Simulation summary

1. Chevrel-phase Mo₆Se₈Sn, neutral Mo interstitial, 30-atom supercell, referenced to the pure elements: HSE (remark: doubtful: it includes the strain energy of another functional's geometry) E_form 0.72 eV